DFT results

Q: What does PBEsol+SOC give for VRhAu (I4mm) (on the lattice of NbRhAu)?
A: The DOS near EF (about ±0.2 eV) is 0.886 states/eV per atom, the largest local magnetic moment (spin contribution) is 0.441 Bohr magnetons and the largest magnitude of the atomic orbital moment μL is 0.007 Bohr magnetons.